Calculated properties

Ti2FeIr2CuGa2 (P-4m2) by DFT-r2SCAN -> E_form -0.6 eV per atom
potassium iron phosphide KFeP (P4/nmm) by r²SCAN+rVV10 -> E_form -0.4 eV per atom
cobalt rhodium germanide CoRhGe2 (Pmc21) by DFT-r2SCAN -> E_form -0.3 eV per atom
intermetallic ScNiZn4 (C2/m) by DFT-r2SCAN -> E_form -0.3 eV per atom
YPd4GaAl2 (R-3m) by DFT-r2SCAN -> E_form -0.8 eV per atom
intermetallic Ni2Ru3Ir6 (P-1) by DFT-r2SCAN -> E_form 0.0 eV per atom
CrRhPt (C2/m) by DFT-r2SCAN -> E_form -0.3 eV per atom
intermetallic MnRhCuZn (I-4m2) by DFT-r2SCAN -> E_form -0.3 eV per atom